Calculated properties

Task: estimate the r2SCAN+rVV10 result for the ligand transfer F* + AlCl(CH3)2 → CH3* + AlFCl(CH3), which hands CH3 to the added Hf atom (originally bonded to 6 F) on HfF4(100) with one added HfF4 unit (periodic surface cell, 1.52 nm² in area) (remark: not checked against measurements).
Answer: adsorption energy of the reactant in the initial state, negative when bound -1.94 eV, ΔE (separated reactants → separated products) 0.37 eV, energy of reaction from the isolated reactants to the adsorbed products, without desorption -1.18 eV and product desorption energy 1.55 eV